DFT results

1. NiAs-type platinum monobismuthide (11-20) surface, film thickness 4.4 Å: PET-OMat-S (machine-learned potential) surface energy 0.37 J/m²
2. AuCrO2 (11-20) surface (R-3m, No. 166), film thickness 6.1 Å: DFT-PBE E_vac − E_CBM 4.01 eV
3. stishovite (SiO2) (P42/mnm), neutral O vacancy, 24-atom cell, Si-rich: LAK (remark: doubtful: it includes the strain energy of another functional's geometry) energy of formation 2.68 eV
4. Bi3SbTe6 (Pm, No. 6), freestanding sheet, 1 ML: DFT (LDA) ionisation energy 4.64 eV
5. ordered Al0.25Ga0.75Sb (P3m1, No. 156): PBE0 (remark: doubtful: it includes the strain energy of another functional's geometry) energy relative to the composition-weighted average of AlSb and GaSb in their P63mc forms 1.245 meV/atom
6. WGeSi (Cm), (010) surface, 4.6 Å film: DFT-PBEsol electronic DOS in a window of about ±0.2 eV centered on the Fermi energy 0.559 states/eV per atom
7. ordered NiSe0.5Te0.5 (R3m, No. 160), freestanding sheet, 3-layer slab: optB88-vdW (remark: doubtful) vacuum work function 4.97 eV
8. GST124 (R3m, No. 160), freestanding sheet, 1 ML: DFT-HSE06 (remark: doubtful) ionisation energy 5.34 eV
9. ordered HfTa1.5Nb0.5C3 (Pm, No. 6), neutral hafnium vacancy defect (site 2 of 2), 24-site supercell: r2SCAN+SOC electronic DOS in a window of about ±0.4 eV centered on the Fermi energy 0.244 states/eV per atom
10. BiAsSe2Te (R3m, No. 160), freestanding sheet, 2-layer slab: DFT (LDA) m_e* 0.08 m₀
11. CoNiCu (I4mm, No. 107), neutral cobalt vacancy defect, 27-site supercell: DFT-PBEsol electronic DOS in a window of about ±0.4 eV centered on the Fermi energy 1.000 states/eV per atom, spin polarization ratio near the Fermi energy -60.31 %, total spin moment per cell 17.94 μ_B, maximum atom-resolved spin moment 1.759 μ_B
12. InGa2P3 (110) surface (Cmc21, No. 36), film thickness 11.6 Å: WC E_vac − E_CBM 3.88 eV
13. SnO (Pmn21), sheet, 2 layers: PBE+D3(BJ) E_vac − E_CBM 3.14 eV [expt.: SnO (P4/nmm): electron affinity = 3.8 eV (printed film about 4 nm thick, UPS)]
14. SrPbHf2Si6O18 (P312, No. 149): DFT-r2SCAN m_e* 1.57 m₀
15. GeBi2Te4 (R-3m), sheet, 2 layers: DFT (LDA) E_vac − E_CBM 4.36 eV
16. Al2Au (I4/mcm, No. 140), neutral aluminum vacancy defect, 24-site supercell: DFT-PBEsol avg. 1NN radial relaxation around the defect (+ outward, − inward) 0.154 Å, displacement d_max of the most displaced host atom 0.612 Å
17. WZ aluminum arsenide (11-20) surface, film thickness 16.0 Å: DFT-PBEsol surface energy 0.74 J/m²
18. Au2Ag7Sn3 (Amm2, No. 38): DFT-PBEsol formation energy per atom 0.05 eV atom⁻¹
19. AlBN2 (R3m, No. 160), neutral boron-on-aluminum antisite, 28-site supercell: HSE06@PBE calculated widest band gap in the vicinity of the Fermi level 4.646 eV, calculated ε(lowest unoccupied) − ε(highest occupied) 4.646 eV
20. Bi3SbSeTe5 (Cm, No. 8): PBE+D3 m_e* 0.14 m₀
21. MgZn2CdO4 (Pm): DFT-r2SCAN hole effective mass (harmonic mean over directions) 0.717 m₀, energy relative to the composition-weighted average of MgZn3O4 and MgCd3O4 in their Pm forms 21.51 meV/atom
22. Mg2HgZnO4 (Amm2), (010) surface, 8.0 Å film: revPBE+D3(BJ) (remark: doubtful: it includes the strain energy of another functional's geometry) surface energy 1.89 J/m²
23. ordered Si0.125Ge0.875 (R3, No. 146): AM05 calculated band gap E_g 0.00 eV
24. Pd5TlAs (P4/mmm, No. 123), neutral thallium-on-palladium antisite (12-fold site), 28-site supercell: DFT-r2SCAN avg. 1NN radial relaxation around the defect (+ outward, − inward) 0.045 Å, displacement d_max of the most displaced host atom 0.139 Å